DFT results

Task: estimate the DD-PBE0 on HSE06 geometries result for Cl on C's site next to vanadium (V, which isn't a vacancy) on Si's site in 4H-SiC (P63mc) (4H polytype, charge -1, spin 3/2, on the hexagonal site of C and the hexagonal site of Si, about Cs symmetry, nucleus: Si with 4 C at 1.85 to 1.90 Å, 2.78 Å from the atom with the most spin, mean of 2 alike) (remark: the isotropic part lacks core polarization).
Answer: ²⁹Si isotropic hf coupling (A_xx + A_yy + A_zz)/3 -7.84 MHz and ²⁹Si anisotropic hyperfine parameter b (with A∥ = a + 2b) 0.78 MHz